Simulation summary

Crystal & Space group & System & Functional & Remark & Result \\
\hline
gaseous SeH(vinyl) & - & - & PBE0-D3(BJ) & - & dipole moment 0.67 D; HOMO energy -6.40 eV; calculated HOMO-LUMO gap 6.08 eV; zero-point energy 130.8 kJ/mol; standard entropy at 298 K 286 J/(mol K); harmonic wavenumber of the strongest infrared band 1667 cm-1 \\
amorphous indium gallium zinc oxide with an atomic ratio of In:Ga:Zn = 1:1:2 & - & Ga atom (neighbours O at 1.85, 1.85, 1.88 and 1.89 Å; nearest metal Ga at 2.74 Å; 5.07 Å from the defect) at an O vacancy (charge +1; the missing O was bonded to 1 In, 1 Ga and 2 Zn; nearest metals In at 1.8 Å, Zn at 2.4 Å, Zn at 2.4 Å, Ga at 2.7 Å and Zn at 3.4 Å) & r2SCAN & not checked against measurements; a learned potential made the glass; this method's Ga and In couplings were 30 to 70% too small in two measured radicals; the isotropic part lacks core polarization; this form is never the stable one in HSE06 & isotropic ⁶⁹Ga hyperfine coupling 47.8 MHz; principal ⁶⁹Ga hyperfine value (smallest in size) 44.1 MHz; principal ⁶⁹Ga hyperfine value (middle in size) 44.5 MHz; principal ⁶⁹Ga hyperfine value (largest in size) 54.7 MHz \\
the aqueous cleavage of the Si-N bond of Si(NH2)3-NHBH2 (a cluster model of SiBN) by OH⁻ & - & 3 further explicit waters, etchant at 1 mol/L, associative path & ωB97M-V/C-PCM//B3LYP-D4 & this method missed its lab check; ωB97M-V's Si-N barriers are far below those from measured etch rates & Gibbs energy barrier at 25 °C (largest rise from the reactants or any minimum reached first) 73.1 kJ/mol; log10 of the Eyring rate per bond in s⁻¹ (25 °C, 1 mol/L of etchant) 0.0 \\
SiO$_{2}$ on strained Si$_{0.75}$Ge$_{0.25}$(001), lattice-matched in-plane to Si & - & Si dangling bond (backed by two Si and one Ge, a centre of the Pb family) near the interface, 0.9 Å into the Si0.75Ge0.25 from interface 1, total charge +1, reaction: Si-H → bare Si + H in a nearby bond & r²SCAN + transition-state theory with a kT/h prefactor & one path at one site in one model; more than one step, with one saddle converged; the products have a lower arrangement; the same calculation in HSE06 missed its lab check & log10 of the zero-point-corrected reverse rate per second (at 125 °C) 5.8; log10 of the zero-point-corrected reverse rate per second (at 400 °C) 8.9 \\
decomposition of chemisorbed or physisorbed Al(CH$_{3}$)$_{2}$Cl to surface-bound Al(CH$_{3}$)$_{2}$ and Cl on Al/Rh-terminated RhAl(110) & - & - & harmonic transition-state theory on optB88-vdW//rev-vdW-DF2 & the same calculation in rev-vdW-DF2 missed its lab check on barriers & log10 of the forward rate constant in s⁻¹ (200 °C) 11.7; log10 of the forward rate constant in s⁻¹ (300 °C) 11.9; log10 of the forward rate constant in s⁻¹ (400 °C) 12.1; log10 of the backward rate constant in s⁻¹ (300 °C, per site at unit coverages) 12.5; log10 of the reaction probability per collision from the gas (300 °C) 0.0 \\
gaseous ReBr5 & - & name: rhenium pentabromide & binary-encounter-Bethe (BEB) theory on Hartree-Fock orbitals with an ωB97M-V threshold & not checked against measurements; its ionization threshold is unsure; Hartree-Fock's electronic state may differ from DFT's & total electron-impact ionization cross section at 10 eV 0.313 Å²; total electron-impact ionization cross section at 12 eV 1.46 Å²; total electron-impact ionization cross section at 15 eV 4.73 Å²; total electron-impact ionization cross section at 20 eV 10.8 Å²; total electron-impact ionization cross section at 30 eV 18.1 Å²; total electron-impact ionization cross section at 50 eV 23.1 Å² \\
the gas-phase reaction SiMeCl3 + H2O → SiMeCl2(OH) + HCl & - & - & transition-state theory on ωB97M(2)//PBE0-D3(BJ) & not checked against measurements; the barrier from the reactants' complex may be much higher & log10 of the rate per molecule in s⁻¹ under 100 Pa of the co-reactant (200 °C) -6.7; log10 of the rate per molecule in s⁻¹ under 100 Pa of the co-reactant (300 °C) -5.1; log10 of the rate per molecule in s⁻¹ under 100 Pa of the co-reactant (400 °C) -4.0 \\
gas-phase dissociation Zr(NMe2)(OH)3⁺ → Zr(OH)3⁺ + NMe2 & - & - & ωB97M-V//ωB97X-D3(BJ) & not checked against measurements & dissociation energy at 0 K 2.64 eV \\
gas-phase reaction Zr(nPr)4 → ZrH(nPr)3 + propene & - & - & ωB97M-V & - & magnitude of the transition state's imaginary frequency 209 cm-1; C-H distance in the transition state (breaking bond) 1.927 Å; Zr-C distance in the transition state (breaking bond) 2.502 Å; Zr-H distance in the transition state (forming bond) 1.881 Å \\
amorphous Si3N4 with 4.3 NH2 and 4.3 NH per nm², carrying the product of N-H* + Ru(EtCp)2 → N-Ru(EtCp)* + EtCpH & - & H2 adsorbed, 1.16 nm² cell, gas at 10 Pa & transition-state theory on ωB97M-V//r²SCAN+rVV10 & not checked against measurements; one patch of a glass that a learned potential made; the precursor's own reaction is doubtful; the slab has a lower form & log10 of the equilibrium fractional coverage by the intact molecule, ignoring reactions (250 °C) -7.2 \\
Si(100)(2×1) with Cl–Si–Si–Cl dimers after replacement of Cl by F to a coverage of 6.8 × 10¹⁴ atoms/cm² & - & recoil ejection of SiF from the surface, kick along the outward normal to the group SiF as a whole, which has 3 Si-Si bonds to the surface and whose Si lies 1.51 Å below the highest atom, 1.18 nm² cell at 0 K, one trajectory after a recoil of 8.553 eV & r²SCAN molecular dynamics & - & magnetic moment within the SiF's atomic spheres (at 8.97 fs) 0.00 μB; magnetic moment within the SiF's atomic spheres (at 18.76 fs) 0.00 μB; magnetic moment within the SiF's atomic spheres (at 30.52 fs) 0.17 μB; magnetic moment within the SiF's atomic spheres (at 45.05 fs) 0.13 μB; magnetic moment within the SiF's atomic spheres (at 60.56 fs) 0.00 μB; magnetic moment within the SiF's atomic spheres (at 79.95 fs) 0.00 μB \\
an O vacancy in amorphous In-Zn oxide (In:Zn = 1:1) & - & Fermi level at the conduction band minimum, against ½O2 & HSE06 & a learned potential made the glass; not checked against measurements; some of its traps are shallow in r2SCAN, and may ionise in a larger cell & standard deviation over sites of the formation energy (charge 0) 0.36 eV \\
amorphous indium gallium zinc oxide with an atomic ratio of In:Ga:Zn = 3:1:1 & - & In atom (neighbours O at 2.14, 2.18, 2.24, 2.27 and 2.36 Å; H at 1.80 Å; nearest metal Ga at 3.04 Å; 1.8 Å from the defect) at an O vacancy holding one H (charge -1; as H on metal; the missing O was bonded to 3 In; nearest metals In at 1.8 Å, In at 1.9 Å, In at 2.1 Å, Ga at 3.5 Å and In at 3.7 Å) & r²SCAN ΔSCF & not checked against measurements; a learned potential made the glass; it may ionize in a larger cell; metals trap two of the electrons, and in HSE06 such forms are almost never as stable as charge +1; without the cell's charged background, about 0.2 eV higher per unit of positive charge & core-level In 3d binding-energy shift (relative to its element's mean in the defect-free film) 0.00 eV \\
SiO$_{2}$/Si(001) (model 3) & - & Si dangling bond (backed by three Si, a model of the Pb1 centre) near the interface, 1.0 Å into the Si from interface 1, total charge 0, reaction: Si• + H2 → Si-H + H & RPBE & one path at one site in one model; the same calculation in HSE06 missed its lab check & energy of the initial state relative to the neutral dangling bond alone and H2 in the gas 0.41 eV; energy of the transition state relative to the neutral dangling bond alone and H2 in the gas 1.74 eV; energy of the final state relative to the neutral dangling bond alone and H2 in the gas 1.57 eV; reaction energy from separated reactants to separated products 1.46 eV \\
amorphous In-Ga mixed oxide with a molar In-to-Ga ratio of 3:1 & - & Ga atom (bonded to 4 O; 3.03 Å from the defect) at an O vacancy (charge +2; the missing O was bonded to 3 In and 1 Ga; nearest metals In at 2.4 Å, In at 2.4 Å, In at 2.7 Å, Ga at 3.0 Å and Ga at 3.5 Å) & HSE06 on r²SCAN geometries & such values missed their lab check; a learned potential made the glass; includes a lasting rearrangement of the glass & quadrupole coupling C_Q of ⁷¹Ga 17.6 MHz \\
thermal ALD of CoSi on Co/Si-terminated CoSi(100) from Co(Me-amd)2, then SiH2I2 & - & doses: 10 Pa for 2 s then 100 Pa for 10 s, with 5 s purges, Me-amd: N,N'-dimethylacetamidinate & a mean-field microkinetic model on r²SCAN+rVV10//rev-vdW-DF2 (worse than guessing on published processes) & this model missed its lab check; growth from the precursor alone may be false; the precursor already loosens a ligand as it lands; the model has no sink for the precursor's carbon, so any that stays limits growth; some by-products' volatility is assumed; the precursor may be bound too weakly, as this method favours another spin; the slab's lower magnetic state isn't used; no growth of CoSi, with solid Si3N4 favoured; that may be false, as this functional puts deposition too far uphill; not yet steady & net Co growth per cycle (100 °C) 0.0067 atoms/nm²; net Si growth per cycle (100 °C) 0.013 atoms/nm² \\
SiCl2F2 adsorbed on Ni-terminated δ-Ni2Si(100) (axes b < a < c) & - & - & detailed balance with unit sticking on r²SCAN+rVV10//rev-vdW-DF2 & the same calculation in rev-vdW-DF2 missed its lab check on binding energies & log10 of the desorption rate constant in s⁻¹ (200 °C) 7.0; log10 of the desorption rate constant in s⁻¹ (300 °C) 8.6; log10 of the desorption rate constant in s⁻¹ (400 °C) 9.7 \\
amorphous In-Zn oxide (In:Zn = 1:2) & - & O atom (bonded to 2 In and 2 Zn; 3.42 Å from the defect) at interstitial H (charge -1; as a hydroxyl; nearest metals In at 2.6 Å, Zn at 2.7 Å, In at 2.8 Å, Zn at 2.8 Å and Zn at 2.9 Å) & LAK on r²SCAN geometries & such values missed their lab check; a learned potential made the glass; metals trap two of the electrons, and in HSE06 such forms are almost never as stable as charge +1; includes a lasting rearrangement of the glass & quadrupole coupling C_Q of ¹⁷O 1.91 MHz \\
a-InGaZnO$_{4}$ (cooling rate 270 K/ps) & - & O atom (bonded to 2 In and 2 Zn; 2.84 Å from the defect) at an O vacancy holding two H (charge +2; as one H on metal and a hydroxyl; the missing O was bonded to 1 In, 1 Ga and 2 Zn; nearest metals Ga at 1.8 Å, In at 2.1 Å, Zn at 2.4 Å, Zn at 2.5 Å and In at 3.5 Å) & LAK on r²SCAN geometries & such values missed their lab check; a learned potential made the glass & quadrupole coupling C_Q of ¹⁷O 1.49 MHz \\
SiI$_{3}$OCH$_{3}$* → CH$_{3}$O* + SiI$_{3}$* on Si-terminated TaSi$_{2}$(10$\bar{1}$2) & - & - & rev-vdW-DF2 & not checked against measurements & reaction energy (each species adsorbed separately) -1.29 eV \\
neutral Br atom interacting with a neutral Sn atom in vacuum & - & lowest electronic state found, spin-unrestricted & scalar-relativistic r²SCAN & - & expectation value of S² (1.3 Å apart) 0.76; expectation value of S² (1.4 Å apart) 0.76; expectation value of S² (1.5 Å apart) 0.76; expectation value of S² (1.6 Å apart) 0.76; expectation value of S² (1.8 Å apart) 0.76; expectation value of S² (2 Å apart) 0.76 \\
gas-phase dissociative ionization e⁻ + n-C3F7I → CF3CF2CFI⁺ + F + 2 e⁻ & - & parent molecule: heptafluoro-1-iodopropane & ωB97M-V//ωB97X-D3(BJ) & - & thermochemical threshold energy at 0 K 13.36 eV \\
metallic rhodium & Fm$\bar{3}$m & Ru$_\text{Rh}$ center & RPBE + defect scattering theory & - & residual resistivity in the dilute limit 0.466 μΩ cm per at.% \\
amorphous Al2SiO5 & - & reaction Si-O + H2O → Si-OH + H-O of one molecule with one Si-O bond, at one 1.57 Å bond picked for a low transition state, with the attacked Si bonded to 4 O, and the leaving O to 1 Si and 1 Al at an angle of 147° to the bond & PBE0-D3(BJ) on r²SCAN+rVV10 geometries & a learned potential made the glass & calculated gap of the cell at Γ (before the molecule comes) 6.51 eV; calculated gap of the cell at Γ (with the molecule beside it, before it reacts) 6.39 eV \\